{"compound": "Au₂In₂SnSb", "space_group": "Amm2", "method": "SCAN", "remark": "doubtful: it includes the strain energy of another functional's geometry", "energy relative to the composition-weighted average of AuInSn and AuInSb in their Amm2 forms [meV per atom]": 9.293}